Calculated properties

We ran r²SCAN+rVV10 on Gd₃As₂Te (P-3m1) and found that its formation energy is -1.77 eV per atom. We ran r²SCAN on intermetallic VNi₁₅Al₄ (P4/m) (elements: metals) and found that its energy of the cheapest swap of two unlike atoms is 0.20 eV. When TiMo7S16 (Cm) is calculated with r²SCAN+D4, the density is 4.72 g/cm³ and the energy above competing phases is 45 meV/atom. When Ho₄CdS₂ (holmium cadmium sulfide) (Cmcm) is calculated with r²SCAN, the volume is 24.3 Å³ per atom. We ran DD-RSH-CAM with spin-orbit coupling on α-Y₂TiO₅ and found that its theoretical excess of the least direct gap over the band gap by DD-RSH-CAM is 0.12 eV. We ran r²SCAN+rVV10 on a (001)-oriented Sb₄P₃O₁₆Se surface (Cm) and found that its surface energy is 0.26 J/m². When a (3-2-12)-oriented intermetallic Zr₃Pd₄ surface (R-3) is calculated with r²SCAN+rVV10, the work function is 4.12 eV. We ran GGA-PBEsol on a (211)-oriented surface of TiIrGe (titanium iridium germanide) (Ima2) and found that its surface energy is 1.88 J/m². We ran r²SCAN on LuGaGe₂ (lutetium gallium germanide) (P4/mmm) and found that its shear modulus is 32 GPa and its Young's modulus is 86 GPa. When zinc-blende ZnS (F-43m) is calculated with an optimally tuned hybrid with spin-orbit coupling, the theoretical band gap is 3.98 eV. In the lab, ZnS (F-43m) shows a band gap of 3.6 eV (sphalerite). When intermetallic TiNbSn (Cmcm) is calculated with r²SCAN, the shear modulus is 62 GPa and the Young's modulus is 161 GPa. When interstitial S in Ca3Mg2Cu2P4 (P-3m1) is calculated with the study of a defect (r²SCAN, against HSE06's band edges), the defect's formation energy in mid-gap, under the growth that favours it is 2.83 eV and the interstitial's formation energy in mid-gap, from its element is 0.54 eV. We ran r²SCANh on Zn₁₆Al₁₆O₁₅N₁₆Se (Cm) and found that its theoretical band gap with spin-orbit coupling is 2.92 eV, its density is 4.67 g/cm³ and its energy above competing phases is 53 meV/atom. When Sr₈Cr₇O₂₈(SeO₄) (P1) is calculated with r²SCAN, the volume is 14.3 Å³ per atom. We ran r²SCAN on intermetallic Ba₂NiRh (R3m) and found that its volume is 34.1 Å³ per atom. We ran r²SCAN on intermetallic NdNiSn (Pnma) and found that its shear modulus is 35 GPa and its Young's modulus is 92 GPa. We ran r²SCAN on the (112) surface of Li2MnSiS4 (I-4) and found that its surface energy is 0.66 J/m². When Zr3Zn3O (Fd-3m) is calculated with GGA-PBEsol, the volume is 15.4 Å³ per atom. We ran DD-r²SCANH with spin-orbit coupling on SnC₆P₂H₁₈Cl₄ (P2₁/c) and found that its excess of the least direct gap over the band gap by DD-r2SCANH is 0.00 eV. We ran r²SCAN on C₆H₅N₃ (Pna2₁) and found that its net magnetic moment is 0.00 μB per atom. We ran r²SCAN on a (211)-oriented intermetallic Fe₅Ni₄ surface (I4/mmm) and found that its surface energy is 2.47 J/m². We ran HSEsol on Rb16K7NaRh8Cl48 (P-3m1) and found that its volume is 31.7 Å³ per atom. When Tl4PbSe3 (I4/mcm) is calculated with r²SCAN+rVV10, the net magnetic moment is 0.00 μB per atom. We ran r²SCAN+rVV10 on Ga₂Sn₂O₇ (gallium tin oxide) (P2₁/c) and found that its density is 5.49 g/cm³, its energy above competing phases is 259 meV/atom and its cohesive energy is 4.73 eV/atom.